Simulation summary

MoF6(a) + BH2(a) → MoF5(a) + BH2F(a) on a Mo(110) surface / harmonic transition-state theory on RPBE//rev-vdW-DF2 (remark: an adsorbed state has a lower form, perhaps behind a barrier; the path may rise further; a lower minimum lies just before the saddle; only an estimate, as no saddle converged; further bonds break past the saddle) / log10 of the forward rate constant in s⁻¹ (200 °C, per site at unit coverages) 13.0 / log10 of the forward rate constant in s⁻¹ (300 °C, per site at unit coverages) 13.1 / log10 of the forward rate constant in s⁻¹ (400 °C, per site at unit coverages) 13.0
the reaction CCH2CHC* → CCHCHC* + H* on Rh(211) / harmonic transition-state theory on r2SCAN+rVV10//rev-vdW-DF2 (remark: the same calculation in rev-vdW-DF2 missed its lab check on barriers; the slab's lower magnetic state isn't used) / log10 of the forward rate constant in s⁻¹ (200 °C) 8.1 / log10 of the forward rate constant in s⁻¹ (300 °C) 9.0 / log10 of the forward rate constant in s⁻¹ (400 °C) 9.6 / log10 of the backward rate constant in s⁻¹ (300 °C, per site at unit coverages) 4.2
cyclo[C(CHC)CHCCHCHCH]* + O* → cyclo[C(CHC)CCCHCHCH]* + OH* on Ru(0001) / harmonic transition-state theory on RPBE//rev-vdW-DF2 (remark: a much lower path may exist) / log10 of the forward rate constant in s⁻¹ (200 °C, per site at unit coverages) -3.3 / log10 of the forward rate constant in s⁻¹ (300 °C, per site at unit coverages) -0.2 / log10 of the forward rate constant in s⁻¹ (400 °C, per site at unit coverages) 2.0 / log10 of the backward rate constant in s⁻¹ (300 °C, per site at unit coverages) 2.7